Calculated properties

Task: estimate the PET-MAD-S 1.6 (machine-learned potential) result for Cd7S6Te (R-3m, #166).
Answer: bulk modulus B_0 76 GPa

Q: What does SevenNet-0 (machine-learned potential) give for the lanthanum indium telluride La4In5Te13 (Pbam, #55)?
A: The bulk modulus B_0 is 40 GPa.

Q: What does PET-OMat-S (machine-learned potential) give for LiGeP (R3m, #160)?
A: The bulk modulus B_0 is 35 GPa.

Task: estimate the MACE-MPA-0 (machine-learned potential) result for the potassium platinum gold oxide K5PtAuO2 (P4/mmm, #123).
Answer: bulk modulus B_0 20 GPa

Q: What does PET-OMat-S (machine-learned potential) give for FeCu2Ga3 intermetallic (P4/mmm, #123)?
A: The bulk modulus B_0 is 119 GPa.

Q: What does GGA-PBEsol give for the cobalt indium boride Co3In2B2 (Cmmm, #65)?
A: The bulk modulus B_0 is 174 GPa.

Q: What does SevenNet-0 (machine-learned potential) give for YRuO3 (Pnma)?
A: The bulk modulus B_0 is 161 GPa.

Task: estimate the PET-MAD-S 1.6 (machine-learned potential) result for Ag2CdGeSe2Te2 (P1).
Answer: bulk modulus B_0 39 GPa

Task: estimate the SevenNet-0 (machine-learned potential) result for Hf3WO8 (P-4m2).
Answer: bulk modulus B_0 157 GPa

Q: What does MACE-MPA-0 (machine-learned potential) give for the molybdenum cobalt silicide Mo2Co3Si4 (Imm2, #44)?
A: The bulk modulus B_0 is 201 GPa.

Q: What does PET-MAD-S 1.6 (machine-learned potential) give for VNbCN (C2/m, #12)?
A: The bulk modulus B_0 is 257 GPa.

Q: What does r²SCAN give for the yttrium indium gallium nitride Y4InGaN2 (P-6m2, #187)?
A: The bulk modulus B_0 is 93 GPa.

Q: What does GFN1-xTB (tight binding) give for ordered Sn0.2Si0.8C (P3m1, #156)?
A: The bulk modulus B_0 is 199 GPa.

Task: estimate the GGA-PBEsol result for Ni8N (Fm-3m).
Answer: bulk modulus B_0 227 GPa

Task: estimate the GGA-PBEsol result for the cesium potassium tungsten bromide CsKWBr6 (F-43m, #216).
Answer: bulk modulus B_0 14 GPa

Task: estimate the PET-OMat-S (machine-learned potential) result for the zirconium copper arsenide Zr2CuAs2 (P63/mmc, #194).
Answer: bulk modulus B_0 120 GPa